AgScTe$_2$ (R3m, #160), (11-20) slab, 4.2 Å thick film | GGA-PBEsol | surface energy per unit area 0.35 J/m²
Au$_3$Pd$_8$ (C2/m, #12), (001) slab, 9.7 Å thick film | EAM (force field) | surface energy per unit area 1.63 J/m²
IrNi4 (I4/m), (110) surface, 11.9 Å film | HSE (remark: doubtful: it includes the strain energy of another functional's geometry) | surface energy per unit area 1.59 J/m²
Lu2Ni2In (P4/mbm), (100) surface, 3.6 Å film | r²SCAN+SOC (remark: doubtful: it includes the strain energy of another functional's geometry) | surface energy per unit area 1.46 J/m²
Al$_3$ZnTi$_2$ (P6$_3$/mmc, #194), (10-10) slab, 8.9 Å thick film | r²SCAN+rVV10 | surface energy per unit area 1.95 J/m²
ScNi2Al (Fm-3m), (110) surface, 8.5 Å film | HSE (remark: doubtful: it includes the strain energy of another functional's geometry) | surface energy per unit area 1.53 J/m²
ordered Mg$_{0.2}$Zn$_{0.8}$Rh (P4/mmm, #123), (110) slab, 6.4 Å thick film | PET-OMAD-S (machine-learned potential) | surface energy per unit area 1.82 J/m²
SnPb$_4$Se$_5$ (C2/m, #12), (100) slab, 12.4 Å thick film | HISS+SOC (remark: doubtful: it includes the strain energy of another functional's geometry) | surface energy per unit area 0.27 J/m²
Ta$_2$TiSi$_2$ (P4/mbm, #127), (100) slab, 13.2 Å thick film | optB88-vdW (remark: doubtful: it includes the strain energy of another functional's geometry) | surface energy per unit area 2.88 J/m²
LaIr4Ge6 (I-42m), (001) surface, 13.4 Å film | HSE (remark: doubtful: it includes the strain energy of another functional's geometry) | surface energy per unit area 1.34 J/m²
Al$_2$Ga$_2$Mg (I4/mmm, #139), (100) slab, 10.3 Å thick film | HSE (remark: doubtful: it includes the strain energy of another functional's geometry) | surface energy per unit area 0.80 J/m²
Rh$_3$Ta (P6$_3$/mmc, #194), (10-10) slab, 9.5 Å thick film | HSE (remark: doubtful: it includes the strain energy of another functional's geometry) | surface energy per unit area 2.87 J/m²